Simulation summary

amorphous InGaZnO4 of low density (5.53 g/cm³), O atom (bonded to 1 In, 1 Ga and 1 Zn; 3.78 Å from the defect) at interstitial H (charge -1; as a hydroxyl; nearest metals Ga at 2.3 Å, Ga at 2.4 Å, Ga at 3.0 Å, Ga at 3.0 Å and Ga at 3.1 Å) | HSE06 on r2SCAN geometries (remark: such values missed their lab check; a learned potential made the glass; metals trap two of the electrons, and in HSE06 such forms are almost never as stable as charge +1; includes a lasting rearrangement of the glass) | C_Q(¹⁷O): 5.64 MHz
Cl-decorated Σ5 (210)[001] symmetric tilt GB in face-centred cubic Rh, occupying Rh lattice sites, 1.24 solutes per nm² | r2SCAN + Landauer transport (remark: this method missed its lab check on pure metals' clean boundaries; may not be converged) | solute contribution to the specific grain boundary resistance: 0.074 fΩ m² | AR: 0.384 fΩ m² | average reflection probability R: 47.5 % | Landauer G/A: 1.237 ×10¹⁵ S/m²
an N vacancy near the interface of SiO2 on GaN(1-100), 1.8 Å into the GaN from interface 2, at a site bonded to 4 Ga | hybrid DFT (HSE06) (remark: one site in one model; not converged with the cell's size; this method missed its lab check) | effective electron correlation energy, U_eff, of the defect in charge state -1: 1.66 eV | effective electron correlation energy, U_eff, of the defect in charge state -2: -0.30 eV
Al(CH3)3Cl* → Al(CH3)2Cl* + CH3* on Al/Rh-terminated RhAl(110) | harmonic transition-state theory on r2SCAN+rVV10//rev-vdW-DF2 (remark: the same calculation in rev-vdW-DF2 missed its lab check on barriers) | log10 of the reverse reaction rate per site in s⁻¹ at unit coverages and 300 °C: 4.3
MoSi2 [I4/mmm], free-standing 0.39 nm thick (001) film, 3 atomic layers, both faces Si-terminated and cut 1.29 Å above the next Mo layer | DFT (r2SCAN) (remark: this method missed its lab check on elements' work functions; the relaxation wasn't fully converged; magnetic here, unlike the bulk, perhaps spuriously) | work function Φ: 4.53 eV
amorphous Si3N4 film surface with NH2 and NH site densities of 4.3 and 4.3 nm⁻², respectively, tricarbonyl(trimethylenemethane)ruthenium adsorbed on a full inhibitor layer of benzotriazole (bound by benzotriazole + NH2* → C6H4N3* + NH3; 3.4 per nm²), less one molecule per cell,, 1.16 nm² slab cell, gas phase at 10 Pa | transition-state theory on HSE06-D3(BJ)//r2SCAN+rVV10 (remark: not checked against measurements; one patch of a glass that a learned potential made; the slab has a lower form; with estimated vibrations) | log10 θeq of the intact molecule at 250 °C, neglecting reactions: -7.3
elementary step CH3Cl* → CH3* + Cl* at the Co/Si-terminated (110) surface of CoSi2 | optB88-vdW//rev-vdW-DF2 (remark: the same calculation in rev-vdW-DF2 missed its lab check) | barrier height from the adsorbed reactant to the transition state: 1.09 eV | transition-state level on the energy profile, with the gas-phase reactant as zero: 0.50 eV
Cu lattice-matched in-plane to an Ni(100) substrate | DFT (PBEsol) (remark: the same calculation in r2SCAN+rVV10 missed its lab check on wetting; the program warned about an electronic state) | differential formation energy per atom of monolayer 3 (reference: unstrained bulk metal): 0.00 eV
cyclo-CH(SiH3)CHCHCHCH adsorption structure on CoSi(100) with Co/Si surface termination | detailed balance with unit sticking on rev-vdW-DF2 (remark: this method missed its lab check on binding energies; some starts fell apart, so it may be short-lived) | log10 k_des (s⁻¹) at 200 °C: -3.7 | log10 k_des (s⁻¹) at 300 °C: 0.2 | log10 k_des (s⁻¹) at 400 °C: 2.8
gaseous MoSCl3, name: trichlorosulfidomolybdenum | ωB97M-V//ωB97X-D3(BJ) | Mo 4d weight in the excess-electron MO of the relaxed anion: 62 % | Cl 3p weight in the excess-electron MO of the relaxed anion: 21 % | S 3p weight in the excess-electron MO of the relaxed anion: 13 % | root-mean-square radius of the excess electron's orbital at the optimized anion geometry: 1.7 Å
gaseous Ga(OH)3⁺, doublet, cation of: trihydroxogallium | ωB97X-D3(BJ) | zero-point energy EZP: 1.073 eV | harmonic wavenumber of the lowest-frequency vibration: 109 cm^-1 | maximum harmonic vibrational wavenumber: 3846 cm^-1
diffusion of the Co vacancy along the coincidence interface of B20 CoSi(001) with two sheets of graphene, 4:15 surface unit cell match, twist angle 15°, graphene strain 0.8% and -3% | r2SCAN+rVV10 (remark: the same calculation in r2SCAN missed its lab check; an idealized interface; the host has moments that may be an artifact; not relaxed in its magnetic state; the interface was relaxed in a higher electronic state) | ΔE_seg (reference: same defect in bulk CoSi, negative = segregation favored): -0.37 eV
Pca2₁ ZrO2 with 3.12% Ti on the cation sites, cell relaxed to zero stress, single Zr31TiO64 SQS, lowest-energy polarization inversion path found with no imposed uniformity, 32 f.u. | DFT (LDA) (remark: not checked against measurements; its saddle is one of uniform reversal) | barrier height for polarization switching: 34.4 meV per formula unit
a single Rh adatom on Ru(0001) | DFT (PBEsol) (remark: the same calculation in r2SCAN+rVV10 missed its lab check on barriers) | lowest hopping diffusion barrier: 0.411 eV
amorphous multicomponent oxide with In, Ga and Zn cations in a mole ratio of 4:2:3, Zn atom (bonded to 4 O; 2.32 Å from the defect) at interstitial H (charge +1; as a hydroxyl; nearest metals Zn at 2.3 Å, In at 2.6 Å, In at 2.6 Å, Zn at 2.6 Å and In at 3.0 Å) | HSE06 on r2SCAN geometries (remark: such values missed their lab check; a learned potential made the glass; the structure isn't a minimum in HSE06; includes a lasting rearrangement of the glass) | ⁶⁷Zn quadrupolar coupling constant C_Q: 27.7 MHz
Al3Sc [Pm-3m], free-standing 4.95 nm thick (111) film, 21 atomic layers, 300 K, current along [1-21] | DFT (r2SCAN) (remark: not checked against measurements) | ballistic conductance per unit width G/W: 25.5 G₀/nm | ballistic conductance per unit cross-sectional area: 0.399 ×10¹⁵ S/m² | per-area ballistic conductance ratio (G/A)/(G/A)_bulk: 0.709 | (σ/τ)/(σ/τ)_bulk at equal constant τ: 0.521
amorphous In-Ga-Zn oxide (In:Ga:Zn = 5:1:3), Zn atom (bonded to 4 O; to 5 O without the defect; 2.18 Å from the defect) at an O vacancy holding two H (charge 0; as two H on metals; the missing O was bonded to 2 In and 1 Zn; nearest metals In at 2.1 Å, In at 2.1 Å, Zn at 2.2 Å, In at 3.2 Å and Zn at 3.2 Å) | LAK on r2SCAN geometries (remark: such values missed their lab check; a learned potential made the glass) | ⁶⁷Zn quadrupolar coupling constant C_Q: -25.3 MHz
three-Ga-backed N dangling-bond trap near the Al2O3-on-GaN(0001) interface, 1.1 Å into the GaN from interface 2, the N face, (000-1), of GaN against Al2O3, total charge 0, reaction: N-H → bare N + H on a nearby anion | r2SCAN + transition-state theory with a kT/h prefactor (remark: one path at one site in one model; not checked against measurements) | base-10 logarithm of the zero-point-corrected forward rate in s⁻¹ at 125 °C: -12.8 | base-10 logarithm of the zero-point-corrected forward rate in s⁻¹ at 400 °C: -2.1
reaction Mo(PF3)2(g) + e⁻ → Mo(PF3)(g) + PF3⁻(g) | r2SCAN-D4//ωB97X-D3(BJ) (remark: not checked against measurements; a ground state's spin is unsure) | thermochemical threshold at 0 K: 1.81 eV
a-SiCN:H (39 at.% H, Si36N22C28H54), reaction Si-C + HF → Si-F + H-C of one molecule with one Si-C bond, at a representative 1.91 Å Si–C bond, with the attacked Si coordinated by 1 N and 3 C, and the leaving C by 4 Si at 99°, 102° and 108° to that bond | transition-state theory on r2SCAN+rVV10 (remark: not checked against measurements; the glass is a bond-switching model; no tunnelling or back reaction) | log10 prefactor (s⁻¹, incl. ZPE term, 25 °C): 14.1 | common logarithm of the rate constant in s⁻¹ at T = 400 °C, given a molecule neighboring the bond: -2.0 | log10 of the reaction rate per bond in s⁻¹ at 400 °C, in equilibrium with the gas at 1 bar: -6.2 | log10 prefactor (s⁻¹, incl. ZPE term, 400 °C): 13.2 | common logarithm of the rate constant in s⁻¹ at T = 900 °C, given a molecule neighboring the bond: 4.2 | log10 of the reaction rate per bond in s⁻¹ at 900 °C, in equilibrium with the gas at 1 bar: -1.0
α-Al2O3 with a fluorinated (0001) facet carrying bridging fluorine at an areal density of 15.3 nm⁻², N atom (in NH; bonded to H, and to F and 2 Al of the surface) of reacted NH (turned into FHN (with F from the slab, on Al)), θ = 0.73 nm⁻² | r2SCAN ΔSCF on r2SCAN+rVV10 geometries (remark: not checked against measurements; other products may be lower) | ΔBE(N 1s) vs. gas-phase NH3 (reference N bonded to 3 H): 1.33 eV | N 1s CLS in the initial-state approximation, relative to N bonded to 3 H in an isolated NH3 molecule: 3.21 eV | screening term in ΔEB(N 1s) relative to N bound to 3 H in NH3(g): -1.88 eV
gas-phase dissociative ionization e⁻ + SiF3(OMe) → SiF2(OMe)⁺ + F + 2 e⁻ | r2SCAN-D4//ωB97X-D3(BJ) (remark: not checked against measurements) | thermochemical threshold at 0 K: 14.86 eV
adsorbate-free Mo(110), C atom (bonded to 3 H and Al, and to Mo of the surface; one of 3 alike) of intact adsorbed AlMe3, θ = 0.89 nm⁻² | PBEsol ΔSCF on r2SCAN+rVV10 geometries (remark: not checked against measurements; at best metastable, as a reacted form is lower) | C 1s binding energy shift relative to C bonded to 3 H and Al in gas-phase trimethylaluminum, with the work function of the adsorbate-free surface added: -1.27 eV
OH-terminated amorphous SiO2 (4.1 OH nm⁻²), reaction O-H* + HfCpCl3 → O-HfCl3* + CpH (HfCpCl3 = trichloro(cyclopentadienyl)hafnium), 1.45 nm² surface unit cell | HSE06-D3(BJ)//r2SCAN+rVV10 (remark: not checked against measurements; includes a surface proton's move; one patch of a glass that a learned potential made; the reference surface relaxed to a lower form; the slab has a lower form) | ΔE, separated reactants → adsorbed products: -1.21 eV | energy of the separated products relative to the separated reactants: -0.45 eV | desorption energy of the gaseous by-product: 0.77 eV
Nb [Im-3m], in shear on (123) along [-1-11], other stresses relaxed | DFT (r2SCAN) (remark: the structure may change to another form before the highest stress) | τ_true(γ = 2.4%): 0.17 GPa | τ_true(γ = 3.5%): 0.33 GPa | τ_true(γ = 5.2%): 0.92 GPa | τ_true(γ = 7%): 1.64 GPa | τ_true(γ = 10.5%): 3.28 GPa | τ_true(γ = 14%): 4.75 GPa
Na single atom + V_S(top) + V_S(bottom), same column, in free-standing 1H-TaS2 monolayer | RPBE on rev-vdW-DF2 geometries (remark: not checked against measurements) | ΔE‡ for passage through the sheet, relative to the landing site: 3.23 eV
Si22C22O33H66 model of organosilicate glass (SiCOH) with a methyl-to-silicon ratio of 1, reaction Si-O + HCl → Si-Cl + H-O of one molecule with one Si-O bond, at one 1.64 Å bond picked for a low transition state, with the attacked Si bonded to O at 1.62, O at 1.64, O at 1.65 and C at 1.84 Å, and the leaving O to 2 Si at an angle of 127° to the bond, at the transition state | r2SCAN+rVV10 (remark: the glass is a bond-switching model) | Bader charge on Si at the site of attack: 3.04 e | Bader charge of the leaving oxygen: -1.51 e | Bader effective charge of the Cl atom originating from the molecule: -0.76 e | net atomic charge of the transferred H from Bader analysis: 0.66 e
the gas-phase reaction HfCpCl3 + Si(CH3)(OSiH3)3 → Hf(CH3)CpCl2 + SiCl(OSiH3)3, second reactant: a molecular model of a methyl; surface modeled: a low-k organosilicate | transition-state theory with Eckart tunneling on PW6B95-D3(BJ)//ωB97X-D3(BJ) (remark: not checked against measurements; another of the model's groups binds in the highest saddle, which may lie too low) | common logarithm of the high-pressure limiting rate coefficient in cm³ molecule⁻¹ s⁻¹ at 100 °C: -38.7 | common logarithm of the high-pressure limiting rate coefficient in cm³ molecule⁻¹ s⁻¹ at 200 °C: -34.4 | common logarithm of the high-pressure limiting rate coefficient in cm³ molecule⁻¹ s⁻¹ at 300 °C: -31.5 | common logarithm of the high-pressure limiting rate coefficient in cm³ molecule⁻¹ s⁻¹ at 400 °C: -29.4
slab model of the orthorhombic Pca21 ZrO2 (011) surface (free-standing, 8 cation layers), polar c axis, 1×2 supercell, 3 OH⁻ adsorbed on the positive surface and as many H⁺ on the negative surface per 76 Å² cell | one-shot HSE06 on r2SCAN+rVV10 orbitals and geometries (remark: not checked against measurements; includes the effect of the field from its faces' net charge; it may have no barrier to the lower form; rough, as the bare film leaves this phase; only metastable) | reaction energy ΔE per +/− charge pair deposited on the surfaces of the adsorbate-free slab, with H2O as reactant (negative if downhill): -0.877 eV
polar orthorhombic (Pca21) HfO2 with V on 6.25% of the cation sites and N on 3.12% of the anion sites, stress-free, one quasi-random Hf30V2O62N2 cell, uniform polarization reversal with oxygen crossing the cation planes, through Pbcm | DFT (r2SCAN) (remark: the same calculation in r2SCAN+rVV10 missed its lab check; real films switch at far lower fields) | forward intrinsic coercive field (maximum-slope estimate from the switching path): 17.4 MV/cm | intrinsic coercive field from the maximum slope of the switching path, backward: 17.3 MV/cm
Al:HfO2, monoclinic P21/c, with Al on 6.25% of cation sites, compensating V_O on 1.56% and uncompensated V_O on 1.56% of O sites, stress-free, Hf30Al2O62 SQS supercell, one configuration | r2SCAN+rVV10 (remark: not checked against measurements) | min(apc, bpc, cpc): 5.090 Å | intermediate edge length of the pseudocubic cell: 5.134 Å | longest pseudocubic lattice constant: 5.264 Å
ferroelectric orthorhombic hafnium dioxide, Li_{i} migration, path: the lowest for long-range travel along one line, charge +1 | hybrid DFT (HSE06) (remark: not checked against measurements) | ΔP_min, lowest principal value of the transition-state elastic dipole tensor less the orientational average of the ground-state one (P > 0 for expansion): -6.5 eV | second-largest eigenvalue of the migration dipole tensor P_sad − ⟨Pgs⟩, ground state averaged over its orientations, positive sign for dilation: 0.4 eV | maximum eigenvalue of the elastic dipole difference P_saddle − ⟨Pgs⟩, with ⟨ ⟩ the average over orientations (positive = expansive): 6.5 eV